Mn2CoPt2Cu3 (space group Amm2); PET-OMat-S (machine-learned potential); shear modulus (Hill average) 62.64 GPa; Young's modulus (Hill average) 165.7 GPa; Poisson's ratio (Hill average) 0.322; longitudinal speed of sound in a polycrystal 4.505 km/s; transverse speed of sound in a polycrystal 2.307 km/s; elastic Debye temperature 325.4 K
trigonal Al2In4N5P (space group P3m1, #156); DFT-HSE06; density of states within about 0.4 eV of the Fermi level 0.046 states/eV per atom
tetragonal potassium hexafluorotantalate (KTaF6) (space group P42/mcm, #132); DFT-r2SCAN; density 4.138 g/cm³; mean distance to the nearest neighbour 1.994 Å; lattice constant a 5.264 Å; lattice constant c 9.673 Å; mean distance from the K site to its 4 nearest neighbours 2.602 Å
tetragonal NpAsS (space group P4/nmm, #129), +0.5% biaxial strain parallel to (001); r2SCAN+SOC; net moment 1.19 μB per atom
hexagonal TaLiO2 (space group P63/mmc, #194); DFT-PBEsol; lowest optical phonon at the zone centre (negative if imaginary) 53.83 cm⁻¹; mean electronic relative permittivity 7.718; long-wavelength refractive index (mean over directions) 2.778
trigonal Sn3S2Te4 (space group P3m1, #156); rev-vdW-DF2; volume 28.3 Å³ per atom
trigonal Mo2WS4Se2 (space group P3m1, #156); rev-vdW-DF2; calculated band gap 0.71 eV
orthorhombic Ag4Au3 (space group Immm, #71), uniaxially strained by +1.5% along [100]; DFT-r2SCAN; calculated band gap 0.00 eV
hexagonal BiCuCa (space group P63/mmc, #194); SOGGA; calculated band gap 0.00 eV
orthorhombic CuSnCd2S4 (space group Imm2, #44); rev-vdW-DF2; energy of formation -0.27 eV per atom
Pt9AuSn2 (space group P4/mmm), +3% biaxial strain in the (001) plane, other dimensions held; DFT-r2SCAN; calculated band gap 0.00 eV
orthorhombic PtMoTiSi3 (space group Amm2, #38); DFT-PBEsol; density of states within about 0.2 eV of the Fermi level 0.577 states/eV per atom